Computed values

bare ruthenium(0001), dicarbonyl(cyclopentadienyl)(ethyl)ruthenium adsorbed on a full inhibitor layer of bis(dimethylamino)dimethylsilane (bound by SiMe2(NMe2)2 → SiC6H17N2* + ½ H2; 1.9 per nm²), less one molecule per cell,, 1.57 nm² cell by r2SCAN+rVV10 => closest-contact distance r_min from adsorbate Ru to surface Ru 2.81 angstrom, nearest-neighbour distance from the molecule's C to surface Ru 1.89 angstrom, height of the precursor Ru atom above the topmost heavy atom of the undisturbed layer -2.2 angstrom, sum of the Bader net atomic charges over the adsorbed molecule -1.00 e